DFT results

RPBE//r2SCAN+rVV10 run on α-cristobalite SiO2(101) with single silanols (one OH per surface Si) at 4.9 per nm², reaction O-WF5* + H2O + H2O → O-WF4(OH)* + HF + H2O (co-reactant's ligand exchange; following O-H* + WF6 → O-WF5* + HF; the grafted W is bonded to one O of the surface), in-plane supercell area 1.63 nm² (remark: not checked against measurements) finished: pre-reaction co-adsorption energy of both molecules, negative for binding = -0.74 eV, energy of the separated products relative to the separated reactants = 0.23 eV, reaction energy at the most stable site found, from separated reactants to separated products = 0.20 eV, energy of reaction from isolated reactants to adsorbed products, before any product desorbs = -0.63 eV, total desorption energy of the two gaseous products = 0.87 eV